Crystal; Space group; Case; Theory; Calculated minimum direct band gap [eV]
Al₂SbBi; P4̄m2; -; EV93; 0.797
scandium aluminum nitride (ScAlN₂); P3m1; at 10 GPa; PBE0; 3.903
rubidium gold lithium selenide (Rb₂AuLiSe₂); C2/m; -; GW (G₀W₀@HSE06); 3.834
sodium aluminum gallium telluride (Na₂AlGaTe₄); I4̄2m; -; HSE; 1.503